Within vdW-DF2, the (1 0 0) surface plane of monoclinic Mo₈W₂Nb in C2/m (11.2 Å thin film) is found to have an E_vac − EF of 4.4 eV.

A slab cut parallel to the (110) plane of Pd₃Ca₂ (thickness ≈ 9 Å) was studied in DFT-HSE06 (remark: doubtful: this k-mesh is coarse for a metal), where its E_vac − EF equals 3.5 eV.

Within DFT-HSE06, the (1 1 0) surface plane of tetragonal Mo₃WTa₂N₄ in P4mm (4.2 Å thin film) is found to have an E_vac − EF of 3.3 eV.

The (1 1 0) surface plane of tetragonal In₄ZnCa₅ in P4/mmm (10.7 Å thin film) was studied in r²SCAN+SOC (remark: doubtful: the cells may differ in a second way, such as a distortion that only some of them made, so their differences needn't come from the stated change), where its E_vac − EF equals 3.2 eV.

The (1 0 0) surface plane of monoclinic GaAgRbF₆ in C2 (5.7 Å thin film) was studied in DFT-PBEsol, where its E_vac − EF equals 7.0 eV.

Within DFT-PBEsol, the (1 0 1) surface plane of tetragonal PdCo₄Fe₅ in P4/m (10.4 Å thin film) is found to have an E_vac − EF of 4.3 eV.

The (0 0 1) surface plane of orthorhombic AlAu₂ in Pnma (17.7 Å thin film) was studied in DFT-HSE06, where its E_vac − EF equals 4.9 eV.

Within DFT-HSE06, the (1 0 1) surface plane of tetragonal Al₅Ni₄Rh in P4/mmm (8.5 Å thin film) is found to have an E_vac − EF of 4.2 eV.

Within mTASK, the (1 1 0) surface plane of cubic AlCuPtTi in F4̄3m (6.5 Å thin film) is found to have an E_vac − EF of 4.0 eV.

The (1 1 0) surface plane of tetragonal ZnSr₄Ba in P4/mmm (8.5 Å thin film) was studied in r²SCAN+SOC, where its E_vac − EF equals 2.5 eV.

Within BEEF-vdW, the (0 0 1) surface plane of tetragonal Sn₆Pd₄La in I4̄2m (15.0 Å thin film) is found to have an E_vac − EF of 4.4 eV.

Within DFT-PBEsol, a slab cut parallel to the (001) plane of Al₃Ga₂Zr (roughly 12 angstroms thick, using the ordered phase's crystallographic axes, outermost aluminum atoms replaced by zinc) is found to have an E_vac − EF of 4.4 eV.

Within BEEF-vdW, a slab cut parallel to the (110) plane of CuIr (~8 Å slab cut parallel to {110} of the tetragonal parent structure, with Ni occupying the outermost Cu sites) (remark: doubtful) is found to have an E_vac − EF of 5.4 eV.

The (1 0 0) surface plane of tetragonal Al₅NiCo₂ in I4mm (4.0 Å thin film) was studied in v2-sregTM, where its E_vac − EF equals 4.6 eV.

The (1 1 0) surface plane of tetragonal Mo₄WTa₅ in P4/mmm (9.0 Å thin film) was studied in DFT (LDA), where its E_vac − EF equals 4.5 eV.

Within DFT-HSE06, the (1 1 0) surface plane of orthorhombic Pd₃Te₂ in Cmcm (11.1 Å thin film) is found to have an E_vac − EF of 4.9 eV.